PBEsol ΔSCF on r2SCAN+rVV10 geometries predicts that a C atom (bonded to 3 H and Al; one of 2 alike) of intact adsorbed AlMe2F on α-cristobalite SiO2(101) slab with single (Q3) silanols at a coverage of 4.9 nm⁻² (θ = 0.61 nm⁻²) (remark: not checked against measurements) has a core-level C 1s binding-energy shift (relative to C bonded to 3 H and Al in gaseous AlMe2F) of -1.18 eV. RPBE ΔSCF on r2SCAN+rVV10 geometries predicts that a C atom (bonded to H, C and N; one of 2 alike) of intact adsorbed imidazole on (110) surface of molybdenum with a 2×1 superstructure of oxygen in threefold hollows at half-monolayer coverage (θ = 0.89 nm⁻²) (remark: not checked against measurements; at best metastable, as a reacted form is lower) has a core-level C 1s binding-energy shift (relative to C bonded to H, C and N in gaseous imidazole, 1.37 and 1.37 Å from its heavy neighbours, after adding the adsorbate-free surface's work function) of -0.34 eV. PBEsol ΔSCF on r2SCAN geometries predicts that interstitial F in 4H-SiC (space group P63mc) (4H polytype, charge +1, atom: C with 1 F at 1.50 Å and 3 Si at 1.86 to 1.88 Å, 1.5 Å from the defect) (remark: such values missed their lab check) has a core-level C 1s binding-energy shift (relative to the same site in the perfect crystal) of 2.39 eV and a core-level C 1s binding-energy shift (relative to the mean over C's sites in the perfect crystal) of 2.42 eV. HSE06 ΔSCF on r2SCAN+rVV10 geometries gives a C atom (bonded to 3 H and Al; C-Al 1.96 Å) of intact adsorbed AlMe3 on a-HfO2 (6.7 OH/nm²) (θ = 0.84 nm⁻²) (remark: not checked against measurements; one small patch, and a learned potential made the glass; a bond of the surface opens) a core-level C 1s binding-energy shift (relative to C bonded to 3 H and Al in gaseous AlMe3) of -1.67 eV. HSE06 ΔSCF on r2SCAN+rVV10 geometries gives a C atom (bonded to 2 H, N and C; one of 4 alike) of intact adsorbed Zr(NEtMe)4 on hydroxyl-covered (0001) face of alpha-Al2O3 bearing 15.3 bridged OH groups per square nanometre (θ = 0.73 nm⁻²) (remark: not checked against measurements) a core-level C 1s binding-energy shift (relative to C bonded to 2 H, N and C in gaseous Zr(NEtMe)4) of -1.02 eV. PBEsol ΔSCF on r2SCAN+rVV10 geometries predicts that a C atom (bonded to H, 2 C and Mg; one of 2 alike) of intact adsorbed MgCp2 on bare a-InGaZnO4 (θ = 0.86 nm⁻²) (remark: not checked against measurements; one small patch, and a learned potential made the glass; partly dissociated, with a bond stretched by over 18%; at best metastable, as a reacted form is lower) has a core-level C 1s binding-energy shift (relative to C bonded to H, 2 C and Mg in gaseous MgCp2) of -0.47 eV. RPBE ΔSCF on r2SCAN+rVV10 geometries predicts that a C atom (in C9H15Pt; bonded to 3 H and Pt; C-Pt 2.04 Å; one of 2 alike) of the adsorbed product of the step Pt(MeCp)Me3 → C9H15Pt* + H* (Pt(MeCp)Me3 dissociates at a C-H bond of the ring's methyl) on clean Ir(111) surface (θ = 0.98 nm⁻²) (remark: not checked against measurements; the product may have lower forms; a charge-transfer final state, so the main line may lie higher) has a core-level C 1s binding-energy shift (relative to C bonded to 3 H and Pt in gaseous Pt(MeCp)Me3, after adding the adsorbate-free surface's work function) of 0.25 eV. RPBE ΔSCF on r2SCAN+rVV10 geometries gives a C atom (bonded to 3 H and C; one of 2 alike) of intact adsorbed acetylacetone (enol) on bare, unpassivated NiSi(010) (space group No. 62, Pnma setting, b shortest) (θ = 0.89 nm⁻²) (remark: not checked against measurements; the thin slab distorts; the surface is metastable, as it has a lower form) a core-level C 1s binding-energy shift (relative to C bonded to 3 H and C in gaseous Hacac, 1.50 Å from its heavy neighbour, after adding the adsorbate-free surface's work function) of -1.12 eV. r2SCAN ΔSCF on r2SCAN+rVV10 geometries gives a C atom (bonded to H and 2 C) of intact adsorbed hexafluoroacetylacetone (enol) on bare (100)-oriented silicon surface with asymmetric dimers in a primitive (2×2) pattern (θ = 0.85 nm⁻²) (remark: not checked against measurements; less sure, as electrons probably drifted into a level that the hole pulls down) a core-level C 1s binding-energy shift (relative to C bonded to H and 2 C in gaseous Hhfac) of -2.08 eV and a final-state (screening) part of the C 1s shift (relative to C bonded to H and 2 C in gaseous Hhfac) of -1.95 eV. r2SCAN ΔSCF on r2SCAN+rVV10 geometries gives a C atom (bonded to H, O and C, and to 2 W of the surface) of intact adsorbed MeCHO on clean W(110) surface (θ = 0.88 nm⁻²) (remark: not checked against measurements) a core-level C 1s binding-energy shift (relative to C bonded to H, O and C in gaseous MeCHO, after adding the adsorbate-free surface's work function) of -3.46 eV, an initial-state part of the C 1s shift (relative to C bonded to H, O and C in gaseous MeCHO, after adding the adsorbate-free surface's work function) of 0.87 eV and a final-state (screening) part of the C 1s shift (relative to C bonded to H, O and C in gaseous MeCHO, after adding the adsorbate-free surface's work function) of -4.33 eV.